Computed values

Q: What does ωB97M-V//r²SCAN+rVV10 give for the reaction Hf(acac)2* + F* + Sn(acac)2(g) → Hf(acac)3* + SnF(acac)(g) at a top Hf atom (originally bonded to 5 F and 1 O) on amorphous HfO2 with 6.7 F per nm² (1.19 nm² cell) (remark: not checked against measurements; a state may be metastable; crowded by its periodic images; one patch of a glass that a learned potential made; the surface is metastable, as it has a lower form)?
A: The ΔE of ligand uptake is -0.46 eV.

Task: estimate the ωB97M-V//r²SCAN+rVV10 result for the reaction Al* + F* + Hacac(g) → Al(acac)* + HF(g) at a top Al atom (originally bonded to 3 F and 3 O) on fluorinated α-Al2O3(0001) with 10.2×10¹⁴ F/cm² (1.37 nm² cell of a rebuilt version of the surface) (remark: not checked against measurements; the starting site has a lower form; the surface has many rebuilt forms, and lower ones may exist).
Answer: ΔE of ligand uptake -1.77 eV